When a Ga atom (neighbours O at 1.83, 1.83, 1.86 and 1.92 Å; nearest metal Zn at 2.90 Å; 2.47 Å from the defect) at interstitial H (charge +1; as a hydroxyl; nearest metals Ga at 2.5 Å, In at 2.6 Å, Ga at 2.6 Å, In at 2.7 Å and In at 2.8 Å) in In-Ga-Zn oxide (amorphous, 3:2:1 metal atomic ratio) is calculated with r²SCAN (remark: not checked against measurements; a learned potential made the glass; without the cell's charged background, about 0.2 eV higher per unit of positive charge; with the core hole its sign may differ), the initial-state Ga 1s binding energy relative to the average for gallium in the defect-free film is -0.11 eV and the Ga 1s binding energy shift in the initial-state approximation, relative to the same atom without the defect is 0.42 eV.

When a Ga atom (bonded to 4 O; 3.63 Å from the defect) at interstitial H (charge -1; as a hydroxyl; nearest metals Ga at 2.4 Å, Ga at 2.5 Å, Ga at 2.7 Å, Ga at 2.9 Å and Ga at 3.2 Å) in Ga2O3 in the amorphous state is calculated with r²SCAN (remark: not checked against measurements; a learned potential made the glass; metals trap two of the electrons; includes a lasting rearrangement of the glass; without the cell's charged background, about 0.2 eV higher per unit of positive charge; with the core hole its sign may differ), the initial-state Ga 1s binding energy relative to the average for gallium in the defect-free film is 0.15 eV and the Ga 1s binding energy shift in the initial-state approximation, relative to the same atom without the defect is -0.11 eV.